| Formula | Space group | Case | measured | Functional | Result |
|---|---|---|---|---|---|
| Pb₂TiFeO₆ | P4/mmm | - | - | PBEsol | polycrystalline transverse sound velocity 3.214 km/s; elastic Debye temperature θD 470.8 K |
| hexagonal Laves phase NbFe₂ | - | - | a = 4.831, c = 7.882 Å (C14, 298 K) | PBE | density 8.684 g cm⁻³; ⟨dNN⟩ 2.528 Å; unit cell dimension a 4.799 Å; cell parameter along the c axis 7.847 Å; mean distance d_avg of the 16 nearest atoms from the Nb site 2.845 Å |
| ordered Mn₃Sn₀.₅Ge₀.₅C | P4/mmm | (001) biaxial strain, ε = -3% | - | PET-OMat-S (machine-learned potential) | ΔE vs. the undeformed cell 24.94 meV per atom; mean biaxial stress (tension positive) -13.12 GPa |
| ordered HgS₀.₁₂₅Se₀.₅Te₀.₃₇₅ | P3m1 | constrained to the Cd₈SSe₄Te₃ lattice | - | PBE | theoretical band gap 0.00 eV |